{"compound": "an isolated pair of neutral Al and Rb atoms", "system": "lowest electronic state found, relative to the separate atoms", "method": "scalar-relativistic ωB97M-V", "remark": "not checked against measurements", "pair potential V(r) at r = 0.5 Å [eV]": 1007.8, "pair potential V(r) at r = 0.6 Å [eV]": 575.9, "pair potential V(r) at r = 0.7 Å [eV]": 343.4, "pair potential V(r) at r = 0.8 Å [eV]": 220.2, "pair potential V(r) at r = 0.9 Å [eV]": 149.9, "pair potential V(r) at r = 1 Å [eV]": 105.1}
{"compound": "single-layer In2S3 with an α-In2Se3-type structure", "system": "at -1% biaxial strain, in a form with sixfold metals and the middle anion moved towards a lower metal, on the polar form's lattice", "method": "r2SCAN", "remark": "not checked against measurements", "energy relative to the polar form [meV per 5-atom cell]": -8.83}
{"compound": "Si0.5Ge0.5(100)-(2×1), with one Cl on each dimer atom, after adsorbing 6.5 O per nm²", "system": "removal of one surface atom as GeO(g), 1.23 nm² cell", "method": "HSE06//r2SCAN+rVV10", "remark": "not checked against measurements; a rebuilt layer, which a real surface needn't reach; an upper bound; one random arrangement of the alloy", "removal energy of the most easily removed site found, with surface species providing any ligands [eV]": 2.18}
{"compound": "Ag_4 on Si(100)-(2×1) fully terminated by H at one H per dimer atom", "system": "unreacted on the surface", "method": "PBEsol", "remark": "the same calculation in r2SCAN+rVV10 missed its lab check; rests on an intact structure that is metastable against reacting with the surface; the flat form isn't level", "energy of the heaped or upright form less the flat-lying form [eV]": 0.33}
{"compound": "IGZO", "space_group": "P2/m, no. 10", "system": "point defect Pt_Ga, Ga and Zn ordered in rows, charge 0, spin 1/2, about Cs symmetry, nucleus: Ga with 5 O at 1.91 to 2.02 Å, 3.14 Å from the atom with the most spin", "method": "HSE06", "remark": "the isotropic part lacks core polarization", "gallium-69 contact hyperfine constant [MHz]": -27.2, "anisotropic part (A∥ − a_iso)/2 of the ⁶⁹Ga hyperfine interaction [MHz]": 0.32}
{"compound": "amorphous multicomponent oxide with In, Ga and Zn cations in a mole ratio of 2:3:1", "system": "O atom (bonded to 1 In, 1 Ga and 1 Zn at 1.80 to 2.14 Å), melt-quench model no. 2, without defects", "method": "HSE06 on r2SCAN geometries", "remark": "such values missed their lab check; a learned potential made the glass", "¹⁷O NMR quadrupolar coupling parameter C_Q [MHz]": 4.99}
{"compound": "Si–C bond-breaking reaction between H2O and the organosilicate low-k model compound Si(CH3)3-CH3 in the aqueous phase", "system": "3 further explicit waters, in pure water, dissociative path", "method": "ωB97M-V/SMD//B3LYP-D4", "remark": "this method missed its lab check; no saddle was found, so a constrained structure stands in for it", "G_rel of the second TS (H transfer and Si–O bond formation, 25 °C, zero at the isolated reactants) [kJ/mol]": 208.9}
{"compound": "•N≡Al3 center near the interface of Al2O3 on Al0.25Ga0.75N(0001)", "system": "1.1 Å into the Al0.25Ga0.75N from interface 2, the N face, (000-1), of Al0.25Ga0.75N against Al2O3, total charge 0, reaction: N• + H2 → N-H + H", "method": "HSE06", "remark": "one path at one site in one model; the H2 is bound to the site; the released atom ends up bonded, not free; a doubtful saddle; no saddle lies above both ends; not checked against measurements", "reverse activation energy [eV]": 0.75}
{"compound": "clean (0001) face of Al2O3 in the alpha phase", "system": "Cl atom (bonded to Si; one of 2 alike) of intact adsorbed SiHCl3, coverage 0.73 × 10¹⁴ cm⁻²", "method": "r2SCAN ΔSCF on r2SCAN+rVV10 geometries", "remark": "its lab check passed, but had no case like this; at best metastable, as a reacted form is lower; a bond of the surface opens", "Cl 2p3/2 XPS peak position on a binding-energy scale zeroed at the adsorbate-free surface's vacuum level and calibrated with one measured line [eV]": 205.08}
{"compound": "amorphous In-Ga-Zn oxide (In:Ga:Zn = 3:1:2)", "system": "O atom (bonded to 3 Ga at 1.86 to 1.93 Å), defect-free, quenched sample 3", "method": "LAK on r2SCAN geometries", "remark": "such values missed their lab check; a learned potential made the glass", "¹⁷O NMR quadrupolar coupling parameter C_Q [MHz]": 5.73}
{"compound": "breaking of the Si–N bond by aqueous HF in a Si(OSiH3)2(OH)-NHSiH3 cluster representing silicon oxynitride", "system": "plus 3 explicit H2O, etchant conc. 1 M, proceeding associatively", "method": "LC-ωPBE-D3(BJ)/SMD//B3LYP-D4", "remark": "this method missed its lab check; ωB97M-V's Si-N barriers are far below those from measured etch rates", "overall free-energy barrier ΔG‡ (25 °C, largest climb from the reactants or any earlier minimum) [kJ/mol]": 56.2, "log₁₀(k_TST/s⁻¹) per bond (25 °C, [etchant] = 1 M)": 3.0}
{"compound": "F⁻ production by DEA to gas-phase SiFClBr with SiClBr as the neutral fragment", "method": "r2SCAN-D4//ωB97X-D3(BJ)", "remark": "not checked against measurements", "thermochemical threshold E_th(0 K) [eV]": 1.60}
{"compound": "monoclinic zirconia", "system": "Vac_O-H_i, charge 0, at a 3-fold site of O, C1 symmetry, local vibrational mode: the 2nd highest of 2", "method": "PBEsol at r2SCAN's lattice", "remark": "the H fills the vacancy", "harmonic wavenumber ν̃ [1/cm]": 1076}
{"compound": "an O vacancy near the interface of amorphous Al2O3 on amorphous InGaZn4O7", "system": "1.3 Å into the amorphous Al2O3 from interface 2, total charge +2, reaction: H in the O vacancy + H on a nearby anion → the vacancy + H2", "method": "HISS + transition-state theory with a kT/h prefactor", "remark": "one path at one site in one model; may include a change elsewhere in the stack; the reactants have a lower arrangement; not checked against measurements", "decadic logarithm of the forward rate constant in 1/s, corrected for zero-point energy, at 125 °C": 5.8, "decadic logarithm of the forward rate constant in 1/s, corrected for zero-point energy, at 400 °C": 8.9}
{"compound": "bare Cu(111)", "system": "surface Cu atom (bonded to 9 Cu, and to C of the adsorbate; 0.4 Å above the adsorbate-free surface's top heavy atom) beside intact adsorbed 1,3-dimethylimidazol-2-ylidene, coverage 1.14 per nm²", "method": "RPBE ΔSCF on r2SCAN+rVV10 geometries", "remark": "its lab check passed, but had no case like this", "E_B(Cu 2p3/2) (E_F = 0, calibrated to one experimental line) [eV]": 932.81, "Cu 2p3/2 CLS relative to the substrate component [eV]": 0.00}
{"compound": "dissociation of GaCl(OH)⁻ into Ga(OH) and Cl⁻ in the gas phase", "method": "ωB97M-V//ωB97X-D3(BJ)", "remark": "not checked against measurements", "dissociation energy at 0 K [eV]": 1.21}
{"compound": "substitutional Se at the W site in a freestanding 2H-WSe2 monolayer under a compressive biaxial strain of 2%", "method": "r2SCAN+rVV10", "remark": "such values missed their lab check", "ε(+1/0) − E_v [eV]": 0.06, "E_c − ε(+1/0) [eV]": 1.70, "defect level ε(+1/0) with respect to the vacuum level [eV]": -5.20, "ε(0/-1) − E_v [eV]": 1.10, "E_c − ε(0/-1) [eV]": 0.67, "defect level ε(0/-1) with respect to the vacuum level [eV]": -4.17}
{"compound": "ReF⁺ + F dissociation pathway of isolated ReF2⁺", "method": "ωB97M-V//ωB97X-D3(BJ)", "remark": "not checked against measurements", "dissociation energy at 0 K [eV]": 4.47}
{"compound": "HfZrO4", "space_group": "Pc", "system": "N on O's site next to a vacancy of O, polar orthorhombic phase, Hf and Zr in alternate (001) planes, charge +3, on the O site with 2 Hf at 2.04 to 2.14 Å and 1 Zr at 2.17 Å and the O site with 2 Zr at 2.03 to 2.16 Å and 1 Hf at 2.13 Å", "method": "r2SCAN", "remark": "such values missed their lab check, which had only other elements; the frozen core may make Hf's shifts 10 to 20% too large", "initial-state Hf 4f core-level shift ΔE_B with respect to the perfect crystal for the atom at 1.8 Å from the defect centre [eV]": 0.32, "initial-state Hf 4f core-level shift ΔE_B with respect to the perfect crystal for the atom at 2.7 Å from the defect centre [eV]": 0.36}
{"compound": "gas-phase dissociative electron attachment e⁻ + SnMe3(NMe2) → SnMe2(NMe2)⁻ + CH3", "method": "r2SCAN-D4//ωB97X-D3(BJ)", "remark": "not checked against measurements", "thermochemical threshold E_th(0 K) [eV]": 0.87}
{"compound": "P-3m1 Pt2Al3(01-12) with 15.9 O atoms per nm², deposited at random and annealed", "system": "mean of 2 samples, 151 Å² surface cell", "method": "PBEsol + Boltzmann transport", "remark": "the same calculation in r2SCAN missed its lab check on pure metals", "diffusivity of surface scattering, 1 - p (0 if perfectly specular)": 0.883, "surface-scattering contribution to the resistivity–thickness product per surface, thick-film limit, averaged over current directions [μΩ cm nm]": 25.23, "resistivity size-effect coefficient per surface, Δρ × t, thick-film limit, transport along [2-1-10] [μΩ cm nm]": 19.95, "resistivity size-effect coefficient per surface, Δρ × t, thick-film limit, transport along [01-1-1] [μΩ cm nm]": 30.54}
{"compound": "short-circuited WN(0001)/Ga0.67Sc0.33N(0001)/WN(0001) capacitor with a wurtzite film and N-terminated electrodes", "system": "8 cation layers, cation-ordered alloy with the minority species in zigzag chains, NiAs-structured WN strained into lattice match with the film, sharp-interface monodomain model", "method": "r2SCAN+rVV10", "remark": "not checked against measurements; an electrode reconstructed", "P_⊥ (E = 0, mid-film structure, vs. layered hexagonal) [μC/cm2]": 112.4, "electric displacement field at the center of the film [μC/cm2]": 110.9, "mid-film strain along the film normal, referenced to bulk with identical in-plane lattice constants [%]": -0.1}
{"compound": "reaction cyclo[CH(SiI)CHCHCHCH]* → (Cp)* + SiI* on Sc/Si-terminated ScSi(010) (axes c < a < b)", "method": "harmonic transition-state theory on rev-vdW-DF2", "remark": "this method missed its lab check on barriers; the program warned about an electronic state; the path may rise further; a lower path, on which other bonds change too, may exist; the barrier may be far too high, as the path may not begin at the reactant's lowest pose; only an estimate, as no saddle converged", "log10 k_b (s⁻¹ per site, unit coverages) at 300 °C": -12.1}
{"compound": "Cu3Al", "space_group": "Pmmn", "system": "jump of one host Cu atom into a neighboring Cu vacancy, 2.56 Å jump with fractional vector -0.5, 0, -0.33, from the 4e Cu site to an equivalent one, with the a axis shorter than b", "method": "PBEsol + a wind-force scattering model", "remark": "the same calculation in r2SCAN missed its lab check", "electromigration wind-force coefficient K, Z*_wind × ρ, with j parallel to the jump vector (negative = force in the direction of electron flow) [micro-ohm cm]": -70}
{"compound": "amorphous In-Zn-O with In:Zn = 2:1", "system": "In atom (bonded to 4 O at 2.01 to 2.09 Å), melt-quench model no. 2, without defects", "method": "r2SCAN", "remark": "such values missed their lab check, which had only other elements; a learned potential made the glass", "C_Q(¹¹⁵In) [MHz]": -205, "quadrupolar asymmetry parameter η_Q": 0.12}
{"compound": "gaseous Ge(OH)(dmamp)", "system": "name: (1-dimethylamino-2-methyl-2-propoxo)(hydroxo)germanium", "method": "PBE0-D3(BJ)//ωB97X-D3(BJ)", "remark": "not checked against measurements; the ion is at best metastable; a dipole-bound anion wouldn't show in this basis", "adiabatic EA with rearrangement of the anion [eV]": -0.25}
{"compound": "thiophene adsorbed on TiN(111), with a full layer of O in the places of the next N, and H on one O in three", "system": "coverage 1.08 per nm², intact", "method": "r2SCAN+rVV10", "remark": "an idealized termination", "E_def(surface) [eV]": 0.01, "deformation energy of the adsorbate [eV]": 0.01, "ΔE_int of the deformed adsorbate and slab [eV]": -0.55, "nonlocal dispersion contribution to the adsorption energy [eV]": -0.32}
{"compound": "dimolybdenum nitride", "space_group": "I4_1/amd, no. 141", "system": "point defect Si_Mo", "method": "optB86b-vdW on r2SCAN geometries", "remark": "not checked against measurements; the host's order may not be its lowest; the perfect host can distort, which makes this less sure; may not be converged with the cell's size", "Si impurity formation energy, referenced to bulk Si and bulk Mo [eV]": 0.55}
{"compound": "borosilicate glass with four B to 15 Si (modelled as Si30B8O72)", "system": "reaction Si-O + HF → Si-F + H-O of one molecule with one Si-O bond, mean over 3 typical bonds", "method": "PBE0-D3(BJ) on r2SCAN+rVV10 geometries", "remark": "barely checked against measurements; the glass is a bond-switching model; probably about 0.2 eV too low, to judge by coupled cluster on molecules", "TS energy (relative to the isolated molecule and bare glass) [eV]": 1.11, "barrier height from the molecule's lowest-energy configuration adjacent to the bond [eV]": 1.45}
{"compound": "clean Ru(0001)", "system": "reaction AlMe2(OiPr) → AlMe(OiPr)* + Me* (AlMe2(OiPr) = isopropoxodimethylaluminium) at a full inhibitor layer of aniline (bound by aniline → C6H6N* + ½ H2; 1.9 per nm²), slab cell with a surface area of 1.57 nm²", "method": "optB88-vdW//r2SCAN+rVV10", "remark": "not checked against measurements", "E_TS relative to the separated reactants [eV]": -1.07, "barrier height measured from the adsorbed state [eV]": 0.78, "reaction energy from the separated reactants to the adsorbed products [eV]": -1.28}
{"compound": "titanium diboride", "space_group": "P6/mmm, no. 191", "system": "Ni impurity, element-rich limits at μ_i = μ_i(pure element) or where a vacancy formation energy reaches zero, other compounds neglected", "method": "PBEsol on r2SCAN geometries", "remark": "the same calculation in r2SCAN missed its lab check; may not be converged with the cell's size; this route is in doubt", "equilibrium activation energy for diffusion by the Ti vacancy mechanism, relative to its most stable site (Ti-rich limit) [eV]": 13.74, "Q (V_Ti mechanism, equilibrium, B-rich, from the most stable site) [eV]": 7.03}
{"compound": "ZnH(NH2)⁻(g) → ZnH(g) + NH2⁻(g)", "method": "ωB97M-V//ωB97X-D3(BJ)", "remark": "not checked against measurements; more diffuse functions might bind the anion more; the ion is at best metastable", "dissociation energy at 0 K [eV]": 2.53}